First-principles data

crystal  symmetry  system  theory  remark  result  expt.
eta-Cu2In  P63/mmc  -  DFT-PBE  -  E_form 0.08 eV atom⁻¹  formation enthalpy = -24 kJ/mol (η)
ordered Mg0.5Zn0.5O  P3m1  +3% biaxial strain parallel to (0001), zero out-of-plane strain  DFT-PBE  -  frequency of the lowest Γ-point optical mode (negative values denote imaginary frequencies) 136.7 cm-1; average high-frequency dielectric constant 3.895; isotropically averaged refractive index n(λ → ∞) 1.974  -
Ba2TiSnO6  Pmm2  -1% biaxial strain in the (001) plane  rigid-ion Morse (force field)  doubtful  V/N 13.3 Å³ per atom  -
calcium disilicide  P4332  -  PET-OMat-S (machine-learned potential)  -  Hill shear modulus 14.93 GPa; modulus of elasticity (Hill average) 41.64 GPa; elastic constant C11 72.79 GPa; elastic constant C12 62.71 GPa; elastic constant C44 29.65 GPa; isotropic Poisson ratio (VRH) 0.395  -
cubic perovskite cesium calcium chloride  -  +1.5% equibiaxial strain in (110)  DFT (LDA)  -  calculated min. direct gap 5.329 eV  -
TiSTe  -  sheet, +1% biaxial strain in its plane  DFT-PBE  doubtful  mean density of states in a window of roughly ±0.2 eV centred on E_F 0.361 states/eV per atom  -
Mg7S3Se2Te2  Imm2  -  DFT-PBE  -  V/N 27.0 Å³ per atom  -
Ba2ZrTiO6  Amm2  -  DFT-PBE  -  electron effective mass 0.69 m0  -